First-principles data

Formula; System; Method; Remark; Result
uncovered (111) face of Y2O3 in its bixbyite form; "C atom (in C5H7O2; bonded to O and 2 C; one of 2 alike) of reacted acetylacetone (enol) (split into C5H7O2 (on Y) and H (on O)), areal coverage of 0.52 per square nanometer"; r2SCAN ΔSCF on r2SCAN+rVV10 geometries; "not checked against measurements; other products may be lower"; initial-state part of the C 1s shift (relative to C bonded to O and 2 C in gaseous Hacac, C-O 1.25 Å, C-C 1.43 to 1.50 Å) 0.55 eV
a free-standing (001) film of 6 cation layers cut from antipolar orthorhombic (Pbca) ZrO2; indexed on a 10.1 × 5.3 × 5.1 Å cell, bare, doped with 1 Si for Zr per 53 Å² cell, dopants in the outermost cation layer; LDA on r2SCAN+rVV10 geometries; not checked against measurements; "Si substitution energy referenced to α-cristobalite (taken up) and monoclinic ZrO2 (given off) -0.400 eV per Si; change in vacuum-level offset upon doping (face nearer the dopants minus far face) 0.27 eV"
Zn and W co-doped wurtzite GaN (6.25% and 2.08% of cation sites, respectively); zero stress, single Ga44Zn3WN48 SQS, lowest-energy unconstrained switching path found, 48 f.u. reversed; HSE06 on r2SCAN+rVV10 geometries; not checked against measurements; barrier height for polarization switching 100.1 meV per formula unit
hexagonal gallium(III) nitride; P interstitial (P_i), uncharged, spin moment 1 μB per defect, 1e20 defects per cm³; PBEsol (partly with r2SCAN force constants) + T-matrix and Boltzmann transport; "the same calculation in r2SCAN missed its lab check; leaves out scattering by the defect's spin or reorientation; from a small supercell, whose images affect the defect strongly"; "κ_lat perpendicular to c at 300 K 91.8 W/(m K); κL ∥ c at 300 K 96.3 W/(m K)"